DFT results

- Ti6CuSn2 (P-62m): DFT-HSE06 density of states within about 0.2 eV of the Fermi level 0.699 states/eV per atom
- LaRuCuB2 (I-4m2): DFT-HSE06 density of states within about 0.2 eV of the Fermi level 0.324 states/eV per atom, shear modulus (Hill average) 78.61 GPa, Young's modulus (Hill average) 196.9 GPa, elastic constant C11 271.6 GPa, elastic constant C12 105.2 GPa, elastic constant C13 74.32 GPa
- Zr4NiCu (Cmmm): DFT-PBEsol density of states within about 0.2 eV of the Fermi level 0.764 states/eV per atom, shear modulus (Hill average) 46.80 GPa, Young's modulus (Hill average) 124.8 GPa, Poisson's ratio (Hill average) 0.333, longitudinal speed of sound in a polycrystal 5.036 km/s, transverse speed of sound in a polycrystal 2.520 km/s
- Mg4LaY (F-43m), (110) in-plane biaxial strain of -4.5%: r²SCAN+rVV10 density of states within about 0.2 eV of the Fermi level 0.858 states/eV per atom
- NiCuTe (F-43m): DFT-PBEsol density of states within about 0.2 eV of the Fermi level 0.503 states/eV per atom, mean Fermi velocity 6.115 10⁵ m/s
- Hf2VC (P63/mmc): PBEsol+SOC density of states within about 0.2 eV of the Fermi level 0.980 states/eV per atom, largest spin moment on one atom 1.086 μB, largest orbital moment on one atom, in size 0.052 μB
- MAX-phase Zr2InN: DFT (LDA) density of states within about 0.2 eV of the Fermi level 0.416 states/eV per atom
- LaCuAl2Ga (I4mm), (001) in-plane biaxial strain of +1.5%: DFT-PBEsol density of states within about 0.2 eV of the Fermi level 0.299 states/eV per atom, energy relative to the unstrained cell 3.186 meV/atom, mean in-plane stress, positive in tension 1.881 GPa
- NiCuSn4 (P4/mmm): DFT (LDA) density of states within about 0.2 eV of the Fermi level 0.349 states/eV per atom
- Sr2NiO2F2 (I4/mmm): WC density of states within about 0.2 eV of the Fermi level 0.405 states/eV per atom, spin polarisation near the Fermi level -67.63 %, largest spin moment on one atom 0.642 μB
- MnCo2Al (Fm-3m): r²SCAN+SOC (remark: doubtful: the average over energy may be far from the value at the Fermi level itself, and can even change the other way) density of states within about 0.2 eV of the Fermi level 0.568 states/eV per atom
- TaV2W3C3 (P3m1): DFT-HSE06 density of states within about 0.2 eV of the Fermi level 0.315 states/eV per atom